First-principles data

r²SCAN on r²SCAN+rVV10 geometries predicts that a surface Si atom (bonded to H and 2 Si, and to O of the adsorbate; 0.1 Å above the adsorbate-free surface's top heavy atom) beside reacted Co(CO)3(NO) (inserted into a surface Si-Si bond) on Si(100)-(2×1) with the dangling bond of every dimer atom saturated by one H (coverage 0.85 per nm²) (remark: other products may be lower) has a ground-state q_Bader(Si) of 1.40 e and a Bader atomic charge q(Si) in the core-hole final state, hole charge counted of 0.40 e.
DD-PBE0 predicts that N on O's site in amorphous In-Ga-Zn oxide (In:Ga:Zn = 5:1:3) (remark: a learned potential made the glass; not checked against measurements, and a related check on crystals missed; the sites that gave a value needn't be typical) has a σ(ΔE_rxn) over sites for filling V_O from ½N2 (q = 0 → -1, EF = EC) of 0.87 eV and a σ(ΔE_rxn) over sites for filling V_O from ½N2 (q = +2 → -1, EF = EC) of 0.88 eV.